Computed values

AgNiAsBr (R3m, rhombohedral) by PBE+SOC => density of states N(E) averaged over approximately E_F ± 0.2 eV 0.667 states/eV per atom, average Fermi velocity 3.223 10⁵ m/s
CoAg3 (Pmmm) by PBEsol => density of states N(E) averaged over approximately E_F ± 0.2 eV 1.019 states/eV per atom, electron spin polarization in an energy window around E_F -71.24 %, largest local magnetic moment (spin contribution) 1.704 μB
Fe5Ni2 (C2/m, monoclinic), -2.4% isotropic strain within the (001) plane by PBE => density of states N(E) averaged over approximately E_F ± 0.2 eV 1.091 states/eV per atom, electron spin polarization in an energy window around E_F -26.82 %, largest local magnetic moment (spin contribution) 2.574 μB, average in-plane stress (σ_xx + σ_yy)/2 (tensile > 0) -8.939 GPa
YSn3 (Fm-3m, cubic), pressure: 1 GPa by PBEsol => density of states N(E) averaged over approximately E_F ± 0.2 eV 0.703 states/eV per atom, average Fermi velocity 6.133 10⁵ m/s
FeNiB2 (Imma, orthorhombic) by LDA => density of states N(E) averaged over approximately E_F ± 0.2 eV 0.485 states/eV per atom, electron spin polarization in an energy window around E_F -32.43 %, largest local magnetic moment (spin contribution) 0.674 μB
ordered NiSe0.5Te0.5, 2D slab, uniaxial strain of +1.2% parallel to the shortest primitive vector by rSCAN => density of states N(E) averaged over approximately E_F ± 0.2 eV 0.847 states/eV per atom
KWO3 (Pm-3m) by optB86b-vdW => density of states N(E) averaged over approximately E_F ± 0.2 eV 0.208 states/eV per atom
antiperovskite Cr3GaN (Pm-3m) by PBEsol => density of states N(E) averaged over approximately E_F ± 0.2 eV 0.997 states/eV per atom, modulus of rigidity (Hill average) 124.6 GPa, E_VRH 322.7 GPa, C11 518.8 GPa, C12 133.2 GPa, C44 92.38 GPa
Ge2Ga2Te5 (P-3m1, trigonal), biaxially strained by +3% in the (0001) plane, cell otherwise fixed by PBEsol (remark: doubtful) => density of states N(E) averaged over approximately E_F ± 0.2 eV 0.379 states/eV per atom
Mo3Ir3Ge2Si (P-6) by PBE => density of states N(E) averaged over approximately E_F ± 0.2 eV 0.924 states/eV per atom
ReMoS3Se (P3m1, trigonal) by optB88-vdW => density of states N(E) averaged over approximately E_F ± 0.2 eV 0.507 states/eV per atom
TiIrO3 (R-3, rhombohedral) by PBE => density of states N(E) averaged over approximately E_F ± 0.2 eV 0.611 states/eV per atom
WIrCoAl (P4mm), on the lattice of TiIrCoAl by PBEsol => density of states N(E) averaged over approximately E_F ± 0.2 eV 0.949 states/eV per atom, electron spin polarization in an energy window around E_F -14.40 %, largest local magnetic moment (spin contribution) 1.092 μB, Drude plasma energy ħω_p averaged over directions 4.058 eV, in-plane Drude plasma frequency 4.675 eV, ρ × λ (directional average) 9.452 10⁻¹⁶ Ω m²
B2 VRu (Pm-3m), +1% biaxial strain in the (001) plane by PBE => density of states N(E) averaged over approximately E_F ± 0.2 eV 1.666 states/eV per atom, average Fermi velocity 2.897 10⁵ m/s, energy relative to the unstrained structure 2.472 meV atom⁻¹, average in-plane stress (σ_xx + σ_yy)/2 (tensile > 0) 2.517 GPa
BiRuO3 (R3m, rhombohedral) by AM05 => density of states N(E) averaged over approximately E_F ± 0.2 eV 0.669 states/eV per atom, largest local magnetic moment (spin contribution) 0.000 μB
WVSb2 (P-6m2, hexagonal) by rSCAN => density of states N(E) averaged over approximately E_F ± 0.2 eV 0.392 states/eV per atom, average Fermi velocity 3.800 10⁵ m/s, electron spin polarization in an energy window around E_F 36.49 %, largest local magnetic moment (spin contribution) 1.186 μB